[HSE06] diamond (carbon), Be_C, charge -1, spin 1/2, about C3v symmetry, nucleus: C with 4 C at 1.53 to 1.55 Å, 4.02 Å from the atom with the most spin, mean of 3 alike: smallest-magnitude principal value of the ¹³C hyperfine tensor = 4.09 MHz, ¹³C hyperfine principal value A2 (intermediate in magnitude) = 4.26 MHz, largest-magnitude principal component of the carbon-13 HFC tensor = 12.2 MHz, core-polarization correction to the ¹³C Fermi-contact hyperfine coupling = -2.48 MHz